r²SCAN run on Zr5Sn4 (P63/mcm) finished: density = 7.69 g/cm³, energy above competing phases = -38 meV/atom, cohesive energy = 5.23 eV/atom, states at Fermi level = 0.48 per eV per atom
r²SCAN run on orthorhombic Gd4NaS5 (Immm) finished: density = 6.12 g/cm³, energy above competing phases = -5 meV/atom, cohesive energy = 5.40 eV/atom, states at Fermi level = 0.30 per eV per atom
r²SCAN run on BaZnOS (Cmcm) finished: density = 5.33 g/cm³, energy above competing phases = -22 meV/atom, cohesive energy = 4.38 eV/atom
r²SCAN+rVV10 run on monoclinic AsMg2P3Sn2 (C2) finished: density = 3.71 g/cm³, energy above competing phases = 2 meV/atom, cohesive energy = 3.44 eV/atom
r²SCAN run on rhombohedral SSc2Te (R3m) finished: density = 4.89 g/cm³, energy above competing phases = 41 meV/atom, states at Fermi level = 0.12 per eV per atom
r²SCAN run on LiAg4F5 (P3m1) finished: density = 6.55 g/cm³, energy above competing phases = 62 meV/atom, cohesive energy = 3.24 eV/atom
r²SCAN run on trigonal BaC2In2 (P-3m1) finished: density = 6.77 g/cm³, energy above competing phases = 912 meV/atom, cohesive energy = 3.89 eV/atom
r²SCAN run on hexagonal HfNi2Sb (P6_3/mmc) finished: density = 11.15 g/cm³, energy above competing phases = 50 meV/atom, cohesive energy = 5.09 eV/atom, states at Fermi level = 0.66 per eV per atom
r²SCAN+rVV10 run on hexagonal MnNbSi (P-62m) finished: density = 6.82 g/cm³, energy above competing phases = 13 meV/atom, cohesive energy = 5.62 eV/atom, states at Fermi level = 0.55 per eV per atom
r²SCAN run on tetragonal Cu2I4Mn (I-42m) finished: density = 5.08 g/cm³, energy above competing phases = 26 meV/atom, cohesive energy = 2.74 eV/atom
r²SCAN run on monoclinic N2OZr2 (C2/m) finished: density = 6.18 g/cm³, energy above competing phases = 58 meV/atom, cohesive energy = 7.11 eV/atom
r²SCAN run on orthorhombic Mo2Si3Ti3 (Amm2) finished: density = 5.91 g/cm³, energy above competing phases = 93 meV/atom, cohesive energy = 5.54 eV/atom, states at Fermi level = 0.59 per eV per atom
r²SCAN run on L10 GaMn (P4/mmm) finished: density = 7.33 g/cm³, energy above competing phases = -50 meV/atom, cohesive energy = 3.27 eV/atom, states at Fermi level = 0.33 per eV per atom
r²SCAN run on monoclinic AgAlSSe (Cc) finished: density = 4.47 g/cm³, energy above competing phases = 4 meV/atom, cohesive energy = 3.81 eV/atom
r²SCAN run on tetragonal Co4Fe5 (I4/mmm) finished: density = 8.33 g/cm³, energy above competing phases = 53 meV/atom, cohesive energy = 4.85 eV/atom, states at Fermi level = 0.43 per eV per atom
r²SCAN run on tetragonal AlLa2Ni4Si3 (P-4m2) finished: density = 6.33 g/cm³, energy above competing phases = 15 meV/atom, cohesive energy = 5.14 eV/atom, states at Fermi level = 0.68 per eV per atom
r²SCAN run on tetragonal Cu2LiP2 (I4/mmm) finished: density = 4.61 g/cm³, energy above competing phases = -22 meV/atom, cohesive energy = 3.62 eV/atom, states at Fermi level = 0.18 per eV per atom
r²SCAN run on hexagonal AlMnPt (P6_3/mmc) finished: density = 10.30 g/cm³, energy above competing phases = -14 meV/atom, cohesive energy = 5.00 eV/atom, states at Fermi level = 0.31 per eV per atom
r²SCAN run on orthorhombic AlHf2Si2 (Immm) finished: density = 8.81 g/cm³, energy above competing phases = 15 meV/atom, cohesive energy = 5.80 eV/atom, states at Fermi level = 0.39 per eV per atom
r²SCAN run on triclinic O12Sc4Zr3 (P-1) finished: density = 4.81 g/cm³, energy above competing phases = 20 meV/atom, cohesive energy = 7.32 eV/atom
r²SCAN+rVV10 run on rhombohedral AsInSeZn (R3m) finished: density = 5.44 g/cm³, energy above competing phases = 49 meV/atom, cohesive energy = 3.07 eV/atom
r²SCAN run on trigonal CdLi2O2 (P-3m1) finished: density = 5.21 g/cm³, energy above competing phases = -1 meV/atom, cohesive energy = 3.67 eV/atom
r²SCAN+rVV10 run on K3Au3As2 (R-3m) finished: density = 6.66 g/cm³, cohesive energy = 3.08 eV/atom
r²SCAN run on orthorhombic Cu6La5 (Cmmm) finished: density = 6.79 g/cm³, energy above competing phases = 16 meV/atom, cohesive energy = 4.07 eV/atom, states at Fermi level = 0.74 per eV per atom